r2SCAN predicts that MgZn2CrN4 (Pmn21, #31) (remark: signs depend on the cell's orientation) has a piezoelectric tensor component e15 of 0.09 C/m², a piezoelectric tensor component e24 of 0.54 C/m², a piezoelectric tensor component e31 of 0.61 C/m², a piezoelectric tensor component e32 of 0.28 C/m² and a piezoelectric tensor component e33 of -0.82 C/m².
r2SCAN predicts that Ag2AlSbS4 (P1, #1) (remark: signs depend on the cell's orientation) has a piezoelectric tensor component e11 of -0.46 C/m², a piezoelectric tensor component e12 of -0.26 C/m², a piezoelectric tensor component e13 of -0.31 C/m², a piezoelectric tensor component e14 of 0.18 C/m², a piezoelectric tensor component e15 of 0.01 C/m² and a piezoelectric tensor component e16 of -0.16 C/m².
r2SCAN+rVV10 and r2SCAN predicts that BiAs2S4 (P1) (remark: signs depend on the cell's orientation) has a piezoelectric tensor component e31 of -0.10 C/m², a piezoelectric tensor component e32 of -0.21 C/m², a piezoelectric tensor component e33 of -0.99 C/m², a piezoelectric tensor component e34 of -0.11 C/m², a piezoelectric tensor component e35 of -0.03 C/m² and a piezoelectric tensor component e36 of 0.27 C/m².
r2SCAN+rVV10 and r2SCAN predicts that Ag2HgGeTe2S2 (C2, #5) (remark: signs depend on the cell's orientation) has a piezoelectric tensor component e34 of -0.24 C/m² and a piezoelectric tensor component e36 of 0.32 C/m².
r2SCAN gives InNbTeO5(TeO3) (Pca21, #29) (remark: signs depend on the cell's orientation) a piezoelectric tensor component e15 of -0.88 C/m², a piezoelectric tensor component e24 of 1.63 C/m², a piezoelectric tensor component e31 of 0.65 C/m², a piezoelectric tensor component e32 of -0.10 C/m² and a piezoelectric tensor component e33 of -2.75 C/m².
r2SCAN+U and HSE06 gives Mg3Fe3(PO4)4 (P1) (remark: signs depend on the cell's orientation) a piezoelectric tensor component e21 of -0.01 C/m², a piezoelectric tensor component e22 of 0.00 C/m², a piezoelectric tensor component e23 of 0.00 C/m², a piezoelectric tensor component e24 of 0.06 C/m², a piezoelectric tensor component e25 of 0.01 C/m² and a piezoelectric tensor component e26 of -0.02 C/m².
r2SCAN predicts that CaScAlSiO6 (C2, #5) (remark: signs depend on the cell's orientation) has a piezoelectric tensor component e14 of -0.18 C/m², a piezoelectric tensor component e16 of 0.11 C/m², a piezoelectric tensor component e21 of 0.00 C/m², a piezoelectric tensor component e22 of -0.01 C/m², a piezoelectric tensor component e23 of 0.12 C/m² and a piezoelectric tensor component e25 of -0.07 C/m².
r2SCAN gives NaPt2Se3 (P63mc) (remark: signs depend on the cell's orientation) a piezoelectric tensor component e15 of -0.06 C/m², a piezoelectric tensor component e31 of 0.02 C/m² and a piezoelectric tensor component e33 of 0.03 C/m².
r2SCAN predicts that CuPN2 (I-42d) (remark: signs depend on the cell's orientation) has a piezoelectric tensor component e14 of 0.19 C/m² and a piezoelectric tensor component e36 of 0.11 C/m².
r2SCAN gives BaAg2SnS4 (I222, #23) (remark: signs depend on the cell's orientation) a piezoelectric tensor component e14 of 0.03 C/m², a piezoelectric tensor component e25 of -0.11 C/m² and a piezoelectric tensor component e36 of -0.03 C/m².
r2SCAN+rVV10 and r2SCAN predicts that BaTeS2 (Imm2) (remark: signs depend on the cell's orientation) has a piezoelectric tensor component e15 of -0.01 C/m², a piezoelectric tensor component e24 of 0.17 C/m², a piezoelectric tensor component e31 of -0.29 C/m², a piezoelectric tensor component e32 of 0.61 C/m² and a piezoelectric tensor component e33 of 0.22 C/m².
r2SCAN predicts that weberite-type Sm3TaO7 (C2221, #20) (remark: signs depend on the cell's orientation) has a piezoelectric tensor component e14 of -0.17 C/m², a piezoelectric tensor component e25 of 0.05 C/m² and a piezoelectric tensor component e36 of -0.24 C/m².
PBEsol+U predicts that AgBiFe2O6(O2) (P1, #1) (remark: signs depend on the cell's orientation) has a piezoelectric tensor component e11 of 0.91 C/m², a piezoelectric tensor component e12 of 0.94 C/m², a piezoelectric tensor component e13 of 0.83 C/m², a piezoelectric tensor component e14 of 0.58 C/m², a piezoelectric tensor component e15 of -0.04 C/m² and a piezoelectric tensor component e16 of -0.74 C/m².
r2SCAN gives CuSiAsS (R3m, #160) (remark: signs depend on the cell's orientation) a piezoelectric tensor component e15 of -0.06 C/m², a piezoelectric tensor component e22 of -0.12 C/m², a piezoelectric tensor component e31 of -0.08 C/m² and a piezoelectric tensor component e33 of 0.05 C/m².
r2SCAN predicts that RuSbAs (Pmn21) (remark: signs depend on the cell's orientation) has a piezoelectric tensor component e15 of 0.04 C/m², a piezoelectric tensor component e24 of 0.06 C/m², a piezoelectric tensor component e31 of -0.08 C/m², a piezoelectric tensor component e32 of -0.09 C/m² and a piezoelectric tensor component e33 of 0.12 C/m².
r2SCAN predicts that SrHfSi3O9 (P-6c2, #188) (remark: signs depend on the cell's orientation) has a piezoelectric tensor component e22 of 0.09 C/m².